DFT results

When K$_{2}$NaYCl$_{6}$ in No. 148 is calculated with WC (remark: doubtful), the effective mass of electrons is 1.84 m_e.

We ran DFT (r2SCAN) on YAuO2 in R-3m and found that its effective mass of electrons is 0.42 m_e.

We ran DFT-PBEsol on Mg$_{3}$ZnC$_{4}$N$_{8}$ in No. 166 and found that its effective mass of electrons is 0.64 m_e.

When a sheet of ZrSn2S5Se in Cm (2 layers) is calculated with DFT (LDA), the effective mass of electrons is 0.88 m_e.

When Sr$_{3}$Ca$_{3}$HfO$_{8}$ in No. 12 is calculated with TASK, the effective mass of electrons is 0.73 m_e.

When Pb2CdI6 in P-31m is calculated with r2SCAN+D3(BJ) (remark: doubtful), the effective mass of electrons is 0.62 m_e.

When In$_{3}$AlGa$_{2}$Sb$_{6}$ in No. 157 is calculated with mBJ, the effective mass of electrons is 0.05 m_e.

When RuFeP$_{4}$ in No. 10 is calculated with DFT (LDA) (remark: doubtful: the gap is so narrow that the bands may be inverted), the effective mass of electrons is 1.26 m_e.

When Bi$_{5}$Sb$_{3}$O$_{14}$ in No. 2 is calculated with DFT-PBEsol, the effective mass of electrons is 1.77 m_e.

Experiment gives Si3N4 (amorphous) an electron mass of 0.5 m_e (film, approximate value). When beta-Si3N4 in P63/m is calculated with DFT-PBEsol, the effective mass of electrons is 0.49 m_e.

We ran r2SCAN+D3(BJ) on magnesium tungstate in No. 15 and found that its effective mass of electrons is 2.25 m_e.

When AlGa$_{4}$NP$_{4}$ in No. 1 is calculated with DFT (r2SCAN) (remark: doubtful), the effective mass of electrons is 0.35 m_e.

When CdCl2-type nickel dioxide is calculated with r2SCAN+D3(BJ), the effective mass of electrons is 0.89 m_e.

When ScSiSe3 in R-3 is calculated with HSE12, the effective mass of electrons is 0.70 m_e.

We ran DFT-PBEsol on B20 osmium monosilicide (remark: doubtful: two programs disagree under PBEsol) and found that its effective mass of electrons is 1.55 m_e.

When BaMgO$_{2}$ in No. 62 is calculated with hybrid DFT (HSE06), the effective mass of electrons is 0.54 m_e.

We ran DFT-PBEsol on BeCd$_{2}$O$_{3}$ in No. 36 and found that its effective mass of electrons is 0.21 m_e.

We ran DFT (r2SCAN) on monoclinic Pb3SSe2SnTe in C2/m, No. 12 and found that its effective mass of electrons is 0.15 m_e.

When monoclinic AlBGa3InP6 in Cm, No. 8 is calculated with DFT-PBEsol, the effective mass of electrons is 0.27 m_e.

When CsRbAgP in Ama2 is calculated with WC+SOC, the effective mass of electrons is 0.42 m_e.

We ran DFT-PBEsol on Li$_{4}$Si$_{2}$Se$_{3}$S$_{3}$ in No. 1 (remark: doubtful) and found that its effective mass of electrons is 0.52 m_e.

We ran N12-SX on a sheet of AgBSe2 in P-1 (1 layer) and found that its effective mass of electrons is 0.54 m_e.

We ran TASK on lead(II) oxide in No. 186 and found that its effective mass of electrons is 0.54 m_e.

When MgHgTeSe in No. 6 is calculated with GLLB-SC, the effective mass of electrons is 0.12 m_e.

When a 2D form of SnGeS$_{2}$Se$_{2}$ in No. 11 (N = 3 layers) is calculated with rev-vdW-DF2 (remark: doubtful), the effective mass of electrons is 0.28 m_e.

We ran r2SCAN+D3(BJ) on TeAsCl in No. 36 and found that its effective mass of electrons is 0.21 m_e.

We ran OFR2 on K2Pb2AsSb in P3m1 and found that its effective mass of electrons is 0.28 m_e.

We ran DFT-PBEsol on Ti$_{2}$Pd$_{2}$InBi in No. 122 (remark: doubtful) and found that its effective mass of electrons is 0.86 m_e.

When a 2D form of AlGeTe$_{3}$ in No. 162 (N = 2 layers) is calculated with HSE06+D3 (remark: doubtful), the effective mass of electrons is 0.23 m_e.

When magnesium orthogermanate in No. 55 is calculated with TASK, the effective mass of electrons is 0.40 m_e.

When In$_{3}$TaO$_{4}$ in No. 44 is calculated with vdW-DF-C09 (remark: doubtful: it relaxed to a cell whose proportions differ from the given one's by over 8%), the effective mass of electrons is 0.40 m_e.

When Janus SnSSe in P3m1 is calculated with DFT (LDA), the effective mass of electrons is 0.34 m_e.